a monoclinic Sc5SeS5(1 0 0) slab (space group C2/m) (film thickness 16.4 Å) was studied in PBEsol, where its DOS within ~0.2 eV of E_F equals 0.401 states/eV per atom.